At the DFT (r2SCAN) level, tricalcium uranate in P2_1/c, No. 14 shows a bulk modulus of 113 GPa.
At the r2SCAN+rVV10 level, Cu1 Ga1 Mg1 Te3 in Cm, No. 8 shows a bulk modulus of 49 GPa.
At the r2SCAN+rVV10 level, Al1 Ca1 H1 Si1 in P3m1, No. 156 shows a bulk modulus of 59 GPa.
According to DFT (r2SCAN), Ag2 Ba1 Zn3 in Cmcm, No. 63 has a bulk modulus of 57 GPa.
At the DFT (r2SCAN) level, B6 Hf3 Nb2 in Cmmm, No. 65 shows a bulk modulus of 240 GPa.
At the r2SCAN+rVV10 level, In1 Rb2 Te2 in P2_1/c, No. 14 shows a bulk modulus of 15 GPa.
At the r2SCAN+rVV10 level, Ag2 Ba2 Hf1 Se5 in C2/m, No. 12 shows a bulk modulus of 58 GPa.
At the DFT (r2SCAN) level, Zr2Cu in I4/mmm shows a bulk modulus of 114 GPa.